## La2PdCu3 in Pmm2, No. 25
r2SCAN results
L* (CIELAB colour): 73
CIE 1976 a* coordinate: 4
color parameter b*: -4
colour coordinate C* (CIELAB): 6

## HfMoSn in I4mm, No. 107
r2SCAN results
L* (CIELAB colour): 79
CIE 1976 a* coordinate: -1
color parameter b*: 1
colour coordinate C* (CIELAB): 1